Computed values

| formula | system | method | remark | log10(k/s⁻¹) from the adsorbed state at 250 °C |
|---|---|---|---|---|
| amorphous Al$_{2}$O$_{3}$ surface bearing 7.2 OH groups per nm² | reaction SiMe2(nBu)(NMe2) → SiMe2(nBu)* + NMe2* (SiMe2(nBu)(NMe2) = butyl(dimethylamino)dimethylsilane), 2.22 nm² slab cell, gas phase at 10 Pa | transition-state theory on ωB97M-V//r2SCAN+rVV10 | r2SCAN+rVV10 missed its lab check on sticking probabilities; one patch of a glass that a learned potential made; the slab has a lower form; with estimated vibrations | -3.3 |
| methyl-terminated amorphous SiO$_{2}$ with residual OH (2.8 Si-CH$_{3}$ and 1.4 OH per nm²), a model of SiOCH | reaction O-H* + MoO2Br2 → O-MoOBr2(OH)*, 1.45 nm² slab cell, gas phase at 10 Pa | transition-state theory on optB88-vdW//r2SCAN+rVV10 | r2SCAN+rVV10 missed its lab check on sticking probabilities; one patch of a glass that a learned potential made; the slab may have a lower form; with estimated vibrations | 2.6 |
| amorphous HfO$_{2}$ surface bearing 6.7 OH groups per nm² | reaction HfCp(NMe2)3 → HfCp(NMe2)3* (between the inhibitors; HfCp(NMe2)3 = (cyclopentadienyl)tris(dimethylamido)hafnium) at a full inhibitor layer of 1,3-dimethylimidazol-2-ylidene (bound by IMe + H* → C5H9N2*; 0.8 per nm²), 1.19 nm² slab cell, gas phase at 10 Pa | transition-state theory on optB88-vdW//r2SCAN+rVV10 | not checked against measurements; from a constrained structure, not a true saddle; one patch of a glass that a learned potential made; the top may be a constrained point on the way into the layer; with estimated vibrations | 9.6 |
| clean W(110) surface | reaction Hf(NEtMe)4 → Hf(NEtMe)3* + NEtMe* (Hf(NEtMe)4 = tetrakis(ethylmethylamido)hafnium) at a full inhibitor layer of pyridine (bound by pyridine → C5H4N* + ½ H2; 4.7 per nm²), 1.48 nm² slab cell, gas phase at 10 Pa | transition-state theory on rev-vdW-DF2//r2SCAN+rVV10 | not checked against measurements; from a constrained structure, not a true saddle; the inhibitors move aside, over an unknown barrier; with estimated vibrations | -42.9 |
| TiN(111) surface with 1 ML of NH at the lattice positions of the next N layer | reaction N-H* + RuO4 → N* and (RuO4·H)*, 0.93 nm² slab cell, gas phase at 10 Pa | transition-state theory on optB88-vdW//r2SCAN+rVV10 | r2SCAN+rVV10 missed its lab check on sticking probabilities; a structure isn't fully relaxed; includes a rearrangement of the surface | 8.9 |
| clean Ru(0001) surface | reaction HfCp(NMe2)3 → Hf(C5H5)(NMe2)2* + NMe2* (HfCp(NMe2)3 = (cyclopentadienyl)tris(dimethylamido)hafnium), 1.01 nm² slab cell, gas phase at 10 Pa | transition-state theory on rev-vdW-DF2//r2SCAN+rVV10 | this method missed its lab check on sticking probabilities; crowded by its periodic images; with estimated vibrations | 4.5 |
| β-Si$_{3}$N$_{4}$(0001) with surface group densities of 6.0 nm⁻² (OH) and 6.0 nm⁻² (NH) | reaction O-H* + Ru(chd)(CO)3 → O-Ru(CO)3(chd·H)* (Ru(chd)(CO)3 = tricarbonyl(1,3-cyclohexadiene)ruthenium), 1.50 nm² slab cell, gas phase at 10 Pa | transition-state theory on rev-vdW-DF2//r2SCAN+rVV10 | this method missed its lab check on sticking probabilities; a lower path may exist; the slab has a lower form; with estimated vibrations | 1.7 |